Computed values

We ran r2SCAN+rVV10 on a 2D sheet of Sb2STe2 (R-3m) (number of layers: 1) and found that its IP is 5.1 eV.
We ran WC on a neutral Se monovacancy (site 3 of 3) in a sheet of In2Ga2Se3Te (32 atoms per supercell) (remark: doubtful) and found that its IP is 5.5 eV.
We ran HSEsol on the (001) facet of CdZrF6 (cadmium hexafluorozirconate) (Fm-3m) (4.2 Å thick film) and found that its IP is 10.7 eV.
We ran PBEsol on LaAgF4(101) surface (P4/mmm) (13.2 Å thick film) and found that its IP is 6.1 eV.
We ran r2SCAN+rVV10 on ordered Mg0.25Zn0.75Te(11-20) surface (P3m1) (4.3 Å thick film) and found that its IP is 6.0 eV.
We ran HSE06 on Ga2NP(010) surface (Cm) (7.0 Å thick film) and found that its IP is 5.4 eV.
When RbClF(001) surface (I4/mmm) (9.2 Å thick film) is calculated with rSCAN, the IP is 6.1 eV.
We ran HSE06 on SrCuBiS3(010) surface (P2_1/m) (7.9 Å thick film) and found that its IP is 5.0 eV.